First-principles data

tetragonal Mo$_2$Ta (space group #139) / DFT (PBE) / theoretical density 12.49 g/cm³ / mean nearest-neighbour distance 2.757 Å / cell parameter a 3.201 Å / c 9.670 Å / mean Ta-site bond distance (CN = 8) 2.801 Å
trigonal ordered In$_{0.5}$Sc$_{0.5}$N (space group #156) / DFT (PBEsol) / theoretical density 6.598 g/cm³ / mean nearest-neighbour distance 2.263 Å / cell parameter a 3.236 Å / c 15.63 Å / mean In-site bond distance (CN = 6) 2.311 Å